{"compound": "a-InGaZnO₄ cooled at a rate of 270 × 10¹² K/s", "system": "O atom (bonded to 1 Ga and 2 Zn at 1.84 to 1.92 Å), melt-quench model no. 1, without defects", "method": "HSE06 on r²SCAN geometries", "remark": "such values missed their lab check; a learned potential made the glass", "¹⁷O C_Q [MHz]": 5.01}